According to r2SCAN+rVV10 with HSE06 band edges, the La2Si2O7(011)/BaSrTi2O6(100) [perovskite (110)] heterojunction has a hole barrier from the film into the substrate of -0.350 eV and an electron barrier from the substrate into the film of 3.29 eV.